Q: What does r²SCAN give for RbBaAuO<sub>2</sub> in Cmcm?
A: The shear modulus μ is 23 GPa and the Young's modulus of elasticity is 61 GPa.